DFT results

[r2SCAN+U] CrTl2KO4 [Imm2, #44]: net magnetic moment μ = 0.12 μB/atom
[r2SCAN+U] LiCdWF8 [I-4]: net magnetic moment μ = 0.09 μB/atom
[r2SCAN meta-GGA] Ni3Li5O8 [P2/m, #10] (remark: the magnetic order is undecided): net magnetic moment μ = 0.06 μB/atom
[r2SCAN+U] MnMgHF3 [Cc, #9]: net magnetic moment μ = 0.00 μB/atom
[r2SCAN meta-GGA] SnCo3Ti2 [P-3m1, #164]: net magnetic moment μ = 0.50 μB/atom
[r2SCAN meta-GGA] RhLiCl4 [P2/c, #13]: net magnetic moment μ = 0.00 μB/atom
[r2SCAN meta-GGA] Sn2CuCoSc2 [P3m1, #156]: net magnetic moment μ = 0.00 μB/atom
[r2SCAN meta-GGA] cesium arsenide [Fm-3m, #225]: net magnetic moment μ = 0.00 μB/atom
[r2SCAN+rVV10] cesium lead fluoride [Pnma, #62]: net magnetic moment μ = 0.00 μB/atom
[HSEsol] LaNaSe2 [R-3m, #166]: net magnetic moment μ = 0.00 μB/atom
[r2SCAN+rVV10] Pb2PtBr6 [P21/c]: net magnetic moment μ = 0.00 μB/atom
[r2SCAN+rVV10] La3Li3As4 [I-43d, #220]: net magnetic moment μ = 0.00 μB/atom
[DFT (PBE)] PtMg2Li [Fm-3m, #225]: net magnetic moment μ = 0.00 μB/atom
[r2SCAN+rVV10] rubidium silver bismuth chloride [Fm-3m, #225]: net magnetic moment μ = 0.00 μB/atom
[DFT (PBEsol)] W2KO6 [P4/mmm, #123]: net magnetic moment μ = 0.00 μB/atom
[r2SCAN meta-GGA] Sn4OsNa [I4/mcm, #140]: net magnetic moment μ = 0.00 μB/atom
[r2SCAN+U] Ni5O6 [Cm]: net magnetic moment μ = 0.00 μB/atom
[r2SCAN meta-GGA] Ni3Mn3As2 [R3m, #160] (remark: the magnetic order is undecided): net magnetic moment μ = 0.00 μB/atom
[r2SCAN+U] RuCrSr2O6 [R-3, #148]: net magnetic moment μ = 0.00 μB/atom
[r2SCAN meta-GGA] GaCo4LiSe6 [P63, #173]: net magnetic moment μ = 0.00 μB/atom
[DFT (PBE)] Ga2GeTe [I-42d]: net magnetic moment μ = 0.00 μB/atom
[DFT (PBE)] SnS2O7 [C2]: net magnetic moment μ = 0.00 μB/atom
[r2SCAN+rVV10] zirconium titanate [Pnnm, #58]: net magnetic moment μ = 0.00 μB/atom
[r2SCAN+D4] SbBO3 [Pc, #7]: net magnetic moment μ = 0.00 μB/atom